Computed values

compound	symmetry	functional	atomic volume [A^3/atom]
GeZrO3	Pm-3m	MACE-MPA-0 (machine-learned potential)	14